| compound | symmetry | system | method | remark | result | experiment |
|---|---|---|---|---|---|---|
| molybdenum ditelluride | - | neutral vacant tellurium site in a sheet, 36-atom cell | HSE | doubtful | electron affinity (EA) 3.83 eV | - |
| rhombohedral TiSiC₂ | R3m | (11-20) facet, 6.3 Å film | HSE | - | theoretical Eg (direct) 1.758 eV | - |
| rock-salt magnesium selenide | - | neutral vacant selenium site, 54-atom cell | r²SCAN | - | theoretical widest DOS gap near the Fermi level EF 1.086 eV; theoretical gap between the highest occupied and lowest unoccupied levels 1.086 eV | undoped MgSe (zincblende, F-43m): band gap = 4.0 eV |
| Al4Se3S | P3m1 | Cd substituting for Al (site 4 of 4), 1 in 16 | PBE+D3(BJ) | - | substitution energy 1.44 eV | - |
| hexagonal Fe₃Sn | P6₃/mmc | (0001) facet, 4.3 Å film | GGA-PBEsol | - | theoretical band gap Eg 0.00 eV | - |
| trigonal Co₂NiSi₆ | P-3m1 | (11-20) facet, 7.5 Å film | GGA-PBE | - | density of states within about 0.2 eV of the Fermi energy 0.526 states/eV per atom | - |
| hexagonal LaCu₂ | P6/mmm | (11-20) facet, 6.4 Å film | GGA-PBEsol | - | average distance from each atom to its closest neighbor 2.614 Å; film thickness (nucleus to nucleus) 4.128 Å; minimum nearest-neighbour distance 2.411 Å | - |
| TiGeSi | C2/c | neutral Ge-on-Ti antisite, 36-atom cell | GGA-PBE | - | mean outward relaxation of the nearest neighbours around the defect 0.088 Å; maximum host-atom displacement 0.132 Å | - |
| WMo3S6Se2 | P-6m2 | neutral W-on-Mo antisite (site 1 of 2), 36-atom cell | GFN1-xTB (tight binding) | doubtful: it relaxed to a cell whose proportions differ from the given one's by over 8% | theoretical widest DOS gap near the Fermi level EF 0.436 eV; theoretical gap between the highest occupied and lowest unoccupied levels 0.436 eV | - |
| tetragonal Ti₂NbN₃ | I4/mmm | (001) facet, 19.4 Å film | GGA-PBEsol | - | WF 3.22 eV | - |
| GaAl3Sb2As2 | Amm2 | neutral As-on-Al antisite (site 2 of 2), 32-atom cell, from the pure elements | GGA-PBEsol | - | ΔEf 1.65 eV | - |
| trigonal ordered In₀.₅Ga₀.₅P | P3m1 | (11-20) facet, 4.0 Å film | HSE06@PBE | - | ionization potential (IP) 6.14 eV | - |
| ZrCuSiAs | P4/nmm | (100) surface, 5.5 Å film | GGA-PBEsol | doubtful: the k-mesh, or the interpolation on it, may be too coarse | density of states within about 0.2 eV of the Fermi energy 0.605 states/eV per atom | - |
| trigonal SnGeSi | P-3m1 | boron-for-silicon substitution, 1 in 8 | r²SCAN | - | density of states within about 0.4 eV of the Fermi energy 0.112 states/eV per atom | - |
| monoclinic TiSnSe₄ | C2/m | two-dimensional (2D) nanosheet, 1 layer | PBE+D3(BJ) | - | energy of cleavage 0.41 J/m^2 | - |
| tetragonal ordered Sc₀.₅In₀.₅N | P4/mmm | (110) facet, 4.6 Å film | r²SCAN+SOC | - | ionization potential (IP) 3.93 eV | - |
| hexagonal tungsten disilicide | - | (0001) facet, 8.8 Å film | GGA-PBE | doubtful: it includes the strain energy of another functional's geometry | E_surf 1.96 J/m^2 | - |
| Ti2WSi6 | C222 | neutral Ti-on-W antisite, 36-atom cell | optB88-vdW | - | density of states within about 0.4 eV of the Fermi energy 0.309 states/eV per atom | - |
| tin disulfide | - | neutral tin on the sulfur site in a sheet, 36-atom cell | HSE | - | theoretical gap between the highest occupied and lowest unoccupied levels 0.795 eV; net μ_spin per cell 2 μ_B; largest atomic spin magnetic moment 0.317 μ_B | - |
| Pt2PdAu | Pmm2 | - | revPBE | - | theoretical band gap Eg 0.00 eV | - |
| LiMgN | Pnma | (001) surface, 7.5 Å film | GGA-PBEsol | - | E_surf 1.90 J/m^2 | - |
| rhombohedral Sc₃GaO₆ | R3 | - | MACE-MPA-0 (machine-learned potential) | - | formation enthalpy -3.23 eV/atom | - |
| rhombohedral ordered In₀.₅Ga₀.₅As₀.₅Sb₀.₅ | R3m | (11-20) facet, 6.6 Å film | GGA-PBE | - | E_surf 0.35 J/m^2 | - |
| tetragonal ordered Sn₀.₂₅Si₀.₇₅ | P-4m2 | gallium-for-tin substitution, 1 in 8 | GGA-PBEsol | doubtful: it includes the strain energy of another functional's geometry | substitution energy 0.00 eV | - |
| tungsten diselenide | - | two-dimensional (2D) nanosheet, under +1% of biaxial strain in its plane | GGA-PBE | - | unit-cell edge length a 3.355 Å; thickness t measured between outermost atomic centres 3.333 Å | - |
| rhombohedral ordered In₀.₅Ga₀.₅P₀.₇₅As₀.₂₅ | R3m | germanium-for-phosphorus substitution (site 1 of 3), 8.33% Ge | PBE+D3 | doubtful | net μ_spin per cell 0.266 μ_B; largest atomic spin magnetic moment 0.041 μ_B | - |
| Y4C4IBr3 | - | sheet | revPBE | doubtful | WF 4.36 eV | - |
| monoclinic ordered ZnTe₀.₅Se₀.₅ | Cm | - | r²SCAN | - | average volume per atom 25.5 Å³ per atom | - |
| zinc-blende gallium phosphide | F-43m | - | GGA-PBE | - | static dielectric constant 13.0 | static permittivity = 11.1 (zincblende, 300 K) |
| RhCoAl2 | P4/mmm | - | PET-OMat-S (machine-learned potential) | - | elastic stiffness constant C44 118.2 GPa; VRH Poisson's ratio 0.271; polycrystalline longitudinal sound velocity 6.604 km s⁻¹; polycrystalline transverse sound velocity 3.703 km s⁻¹; θD from elastic constants 527.4 K | - |
| Ca2NI | R-3m | (11-20) surface, 5.6 Å film | HSE06@PBE | - | electron affinity (EA) 2.26 eV | - |
| tetragonal sodium carbide | I4₁/acd | (110) facet, 7.2 Å film | PBE+D4 | - | electron affinity (EA) 1.63 eV | - |